- Ca3Pd4P4 (Pmmm): r2SCAN dip position in the reflection spectrum 500 nm, R at the reflectance dip 32 %
- Ca2PtSn2 (C2/m, no. 12): r2SCAN dip position in the reflection spectrum 520 nm, R at the reflectance dip 41 %
- VMo4Ir5 (P4/mmm): r2SCAN dip position in the reflection spectrum 600 nm, R at the reflectance dip 60 %
- Ba2Rh2In (Immm, no. 71): r2SCAN dip position in the reflection spectrum 570 nm, R at the reflectance dip 48 %
- BaPtSi (P2_13, no. 198): r2SCAN dip position in the reflection spectrum 650 nm, R at the reflectance dip 42 %
- Hf6InSb2 (P-62m, no. 189): r2SCAN dip position in the reflection spectrum 430 nm, R at the reflectance dip 39 %
- Y3Ir2PdIn3 (P-62m, no. 189): r2SCAN dip position in the reflection spectrum 640 nm, R at the reflectance dip 46 %
- CuAlTiS4 (Imma): r2SCAN dip position in the reflection spectrum 440 nm, R at the reflectance dip 24 %
- Ba2AuSe (Cmcm, no. 63): r2SCAN+rVV10 dip position in the reflection spectrum 650 nm, R at the reflectance dip 14 %
- La2Pd4Zn3Ge (P-4m2, no. 115): r2SCAN dip position in the reflection spectrum 420 nm, R at the reflectance dip 40 %
- Ba5La3Te8 (R-3m, no. 166): r2SCAN+rVV10 dip position in the reflection spectrum 740 nm, R at the reflectance dip 7 %
- ScPd2 (Pnma): r2SCAN dip position in the reflection spectrum 430 nm, R at the reflectance dip 43 %
- Ba2GaAl4Si3 (P-4m2, no. 115): r2SCAN dip position in the reflection spectrum 650 nm, R at the reflectance dip 53 %
- Y4NS3 (I4/mmm, no. 139): r2SCAN dip position in the reflection spectrum 420 nm, R at the reflectance dip 6 %
- La2SbO (P4/nmm): r2SCAN+rVV10 dip position in the reflection spectrum 720 nm, R at the reflectance dip 21 %
- SrPt6B4 (P-3m1): r2SCAN dip position in the reflection spectrum 720 nm, R at the reflectance dip 45 %